DFT-r2SCAN gives Mg4Au2Ag3 in P-3m1 a lattice constant a of 4.607 Å and a lattice constant c of 8.678 Å.

DFT-HSE06 gives an AgY₂Se(110) slab in Cmcm, orthorhombic (3.9 Å thin film) (remark: doubtful: it includes the strain energy of another functional's geometry) a surface energy of 1.1 J/m2.

DFT-r2SCAN predicts that the (10-11) surface of WPd4 in R-3m (7.1 Å film) has a work function of 4.8 eV.

DFT-PBEsol gives the Zn_{Ga} defect in Ga₄PtRh in P4/mmm, tetragonal (1 out of 16) a lattice constant a of 4.126 Å, a lattice constant c of 5.945 Å, a mean distance from the doped site to its 10 nearest neighbours of 2.775 Å and a change in volume per atom of -0.201 %.

r2SCAN-L predicts that a neutral Y vacancy (site 2 of 2) in YNiB4 in I4/mmm (24-atom cell, from the pure elements) (remark: doubtful: it includes the strain energy of another functional's geometry) has a defect formation energy of 4.7 eV.

rVV10+SOC predicts that a sheet of neptunyl fluoride in R3̄m, rhombohedral (thickness of 2 layers) has a largest spin moment on one atom of 0.891 μB and a largest orbital moment on one atom, in size of 1.869 μB.

When ZnP2 (phase not stated) is measured, the formation enthalpy is -101.7 kJ/mol (298 K). PET-OMat-S+D3(BJ) (machine-learned potential) gives ZnP2 in Pna21 an energy of formation of -0.2 eV/atom.

optB88-vdW predicts that Mn₂SrF₆ in P3̄1m, trigonal has a largest spin moment on one atom of 4.602 μB.